Compound  Space group  System  Theory  Specific surface energy [J/m²]
B3N2P  P3m1, trigonal  (11-20) facet, 5.5 Å film  PET-OMat-S (machine-learned potential)  -0.18
CaGeSi  R3m, rhombohedral  (11-20) facet, 5.9 Å film  GGA-PBE  0.83